First-principles data

WC run on ordered NiGe0.5Si0.5, (001)-oriented slab, about 12 Å thick, orientation given in the ordered crystal's axes, with titanium in place of the outermost germanium finished: calculated electronic band gap = 0.0 eV